Calculated properties

An Al atom (bonded to 4 O at 1.72 to 1.77 Å; 2.0 Å from the defect's centre; 1.1 Å into the amorphous Al2O3 from the interface) at an O vacancy (charge +2; 0.5 Å into the amorphous Al2O3 from the interface) in a stack of amorphous ZrO2 on amorphous Al2O3 was studied in HSE06 ΔSCF (remark: atoms' shifts narrowly missed their lab check; one small model of the interface; includes a wider rearrangement of the stack; the frozen core made Al's shifts 12% off in test molecules), where its Al 2p core-level shift (CLS) referenced to the same atom in the defect-free cell equals 0.37 eV.
An Al atom (bonded to 4 O at 1.71 to 1.84 Å; 2.7 Å from the defect's centre; 0.2 Å into the amorphous In3GaZn2O8 from the interface) at an O vacancy (charge +2; 1.2 Å into the amorphous Al2O3 from the interface) in a stack of amorphous Al2O3 on amorphous In3GaZn2O8 was studied in HSE06 ΔSCF (remark: atoms' shifts narrowly missed their lab check; one small model of the interface; includes a wider rearrangement of the stack; the frozen core made Al's shifts 12% off in test molecules; includes this model's interface dipole), where its ΔBE(Al 2p) vs. the interior mean of defect-free amorphous Al2O3 equals -0.07 eV.